First-principles data

Crystal	System	Theory	Remark	Result
step MoF₂* + H* → MoF* + HF* on Mo₅Si₃(110) with Si termination	-	rev-vdW-DF2	the saddle is only one stage's, and another may be higher; DFT didn't follow the whole path	stretched Mo-F bond length in the TS geometry (bond breaking) 2.20 angstrom; F–H distance in the transition state, forming bond 1.23 angstrom; transition-state imaginary-mode wavenumber with immobile slab atoms, sign dropped 1030 1/cm; Q_ads^TS (Bader, net) -0.13 e; ZPE difference between transition state and initial state -0.08 eV
decomposition of MoF₆* to MoF₅* + F* over silicon-terminated tetragonal MoSi₂(112) with preadsorbed molybdenum (19.4 atoms/nm²)	in-plane cell area 1.24 nm²	rev-vdW-DF2	further bonds break past the saddle	stretched Mo-F bond length in the TS geometry (bond breaking) 2.43 angstrom; transition-state imaginary-mode wavenumber with immobile slab atoms, sign dropped 220 1/cm; Q_ads^TS (Bader, net) -2.08 e; ZPE difference between transition state and initial state -0.02 eV